hexagonal Co (P6_3/mmc), equitriaxial tensile stress state by PBEsol → stiffness of the softest long-wavelength acoustic wave (at 4% mean linear strain) 70.2 GPa, stiffness of the softest long-wavelength acoustic wave (at 6% mean linear strain) 57.5 GPa
(101) surface of α-cristobalite SiO2 with 4.9 Q³ silanols/nm², band of the umbrella of CH3 bonded to Si (3 modes per cell) at the reacting site before the step O-SiMe3* + ZrCl4 → O-ZrCl3* + SiMe3Cl (earlier: SiMe3(NMe2) binds at O-H and loses NMe2 as HNMe2), simulation cell of 1.6 nm² by rev-vdW-DF2 (remark: not checked against measurements) → infrared intensity (per cell, field normal to the surface) 17 km/mol
180°-twisted (antiparallel) CdI2 bilayer whose stacking slides from AbC AcB to AbC BaC, stacking listed bottom to top, anions in uppercase by r2SCAN+rVV10 (remark: not checked against measurements) → energy of a shear domain wall (Frenkel-Kontorova model) 0.415 eV/nm, energy of a tensile domain wall (Frenkel-Kontorova model) 0.721 eV/nm, width of a tensile domain wall (Frenkel-Kontorova model) 5.26 nm
isolated C adatom on Mo(100) by r2SCAN+rVV10 (remark: not checked against measurements; probably depends on the cell's size; the slab's magnetism may be an artefact) → adsorption energy from the free atom (negative if bound) -9.028 eV
reaction acac* → CH3C(CH)O* + CH3CO* on Al/Ru-terminated RuAl(110), acac: acetylacetonate by RPBE//rev-vdW-DF2 → activation barrier from the adsorbed reactant 0.64 eV
Al(OH)2(H2O)–AsH2 in an aqueous environment, bond at the dash intact, prior to any attack by B3LYP-D4/C-PCM → Al-As distance (bond to the leaving group) 2.455 Å
silylation channel of the gas-phase Sn(CH3)4 + Si2H6 reaction leading to Sn(SiH3)(CH3)3 + SiH3CH3 by ωB97X-D3(BJ) → reaction entropy at 298 K and 1 bar 10.9 J/(mol K), zero-point contribution to the reaction enthalpy 2.5 kJ/mol
a shorted capacitor of wurtzite AlN (0001) between Ag(001) electrodes, 8 cation planes thick, fcc Ag strained to fit the film, abrupt single-domain model, at the interface that the polarization points away from by r2SCAN+rVV10 (remark: not checked against measurements; the electrode is strained by up to 7.0%; an electrode reconstructed) → distance from the film's outermost cations to the electrode's first plane 2.66 Å, buckling of the electrode's first plane 0.27 Å, Bader charge of the nearer half of the electrode 2.67 e/nm², mean Bader charge of the film's outermost N -2.09 e, greatest height of the film's N beyond its outermost cations 0.58 Å